Simulation summary

Q: What does PBEsol on r2SCAN+rVV10 geometries give for the 8-formula-unit SrTiO₃ perovskite supercell with 1 Ge substituted for Ti (unstressed R3̄ structure, pseudo-cubic axes ordered a ≤ b ≤ c) (remark: not checked against measurements; its symmetry isn't settled)?
A: The average strontium Born charge along a is 2.55 e, the average Born effective charge of Sr along the b axis is 2.55 e, the average Born effective charge of Sr along the c axis is 2.55 e, the average titanium Born charge along a is 7.12 e, the average Born effective charge of Ti along the b axis is 7.12 e and the average Born effective charge of Ti along the c axis is 7.12 e.

Task: estimate the PBEsol on r2SCAN+rVV10 geometries result for perovskite SrTiO3 with 1 Mg for Ti and 2 Ta for Ti in 4 formula units (lowest arrangement found, stress-free, space group P-1, pseudocubic axes a ≤ b ≤ c) (remark: not checked against measurements; its symmetry isn't settled).
Answer: average strontium Born charge along a 2.51 e, average Born effective charge of Sr along the b axis 2.55 e, average Born effective charge of Sr along the c axis 2.64 e, average tantalum Born charge along a 6.87 e, average Born effective charge of Ta along the b axis 6.74 e and average Born effective charge of Ta along the c axis 6.91 e

Q: What does PBEsol on r2SCAN+rVV10 geometries give for the perovskite phase of SrTiO₃ ((111) film clamped to the lattice of SrNbO3, space group Cc, pseudocubic axes a ≤ b ≤ c) (remark: not checked against measurements)?
A: The average strontium Born charge along a is 2.56 e, the average Born effective charge of Sr along the b axis is 2.56 e, the average Born effective charge of Sr along the c axis is 2.56 e, the average titanium Born charge along a is 6.21 e, the average Born effective charge of Ti along the b axis is 6.38 e and the average Born effective charge of Ti along the c axis is 6.40 e.

Task: estimate the PBEsol on r2SCAN+rVV10 geometries result for a (001)-oriented rock-salt SrO/BaO superlattice (3/1 cation monolayers per period, no external stress, P4/mmm phase, a ≤ b in pseudocubic notation) (remark: not checked against measurements).
Answer: average strontium Born charge along a 2.43 e, average Born effective charge of Sr along the b axis 2.43 e, average Born effective charge of Sr along the c axis 2.50 e, average barium Born charge along a 2.89 e, average Born effective charge of Ba along the b axis 2.89 e and average Born effective charge of Ba along the c axis 2.55 e

Task: estimate the PBEsol on r2SCAN+rVV10 geometries result for the 8-formula-unit SrTiO₃ perovskite supercell with 4 Ca substituted for Sr (one quasi-random cell, (001) film clamped to the lattice of SrMoO3, space group Pm, pseudocubic axes a ≤ b) (remark: not checked against measurements; for one orientation of the dopants).
Answer: average strontium Born charge along a 2.68 e, average Born effective charge of Sr along the b axis 2.58 e, average Born effective charge of Sr along the c axis 2.45 e, average calcium Born charge along a 2.50 e, average Born effective charge of Ca along the b axis 2.58 e and average Born effective charge of Ca along the c axis 2.54 e

Q: What does PBEsol on r2SCAN+rVV10 geometries give for a periodic (111) heterostructure of alternating SrTiO₃ and LaAlO₃ perovskite layers (3/1 cation monolayers per period, unstressed, P1 phase, a ≤ b ≤ c in pseudocubic notation) (remark: not checked against measurements)?
A: The average strontium Born charge along a is 2.55 e, the average Born effective charge of Sr along the b axis is 2.56 e, the average Born effective charge of Sr along the c axis is 2.59 e, the average lanthanum Born charge along a is 4.33 e, the average Born effective charge of La along the b axis is 4.37 e and the average Born effective charge of La along the c axis is 4.41 e.

Task: estimate the PBEsol on r2SCAN+rVV10 geometries result for (Mg, La) co-substituted perovskite SrHfO₃ (1 Mg on Hf sites and 2 La on Sr sites per 8 formula units) (most favorable arrangement found, cell and ions relaxed, space group P1, referred to pseudo-cubic axes a ≤ b ≤ c) (remark: not checked against measurements).
Answer: average strontium Born charge along a 2.54 e, average Born effective charge of Sr along the b axis 2.59 e, average Born effective charge of Sr along the c axis 2.53 e, average lanthanum Born charge along a 3.83 e, average Born effective charge of La along the b axis 3.99 e and average Born effective charge of La along the c axis 4.34 e

Task: estimate the PBEsol on r2SCAN+rVV10 geometries result for the 8-formula-unit SrTiO₃ perovskite supercell with 1 Sn substituted for Ti (stress-free, space group R3, pseudocubic axes a ≤ b ≤ c) (remark: not checked against measurements).
Answer: average strontium Born charge along a 2.55 e, average Born effective charge of Sr along the b axis 2.55 e, average Born effective charge of Sr along the c axis 2.55 e, average titanium Born charge along a 6.77 e, average Born effective charge of Ti along the b axis 6.77 e and average Born effective charge of Ti along the c axis 6.77 e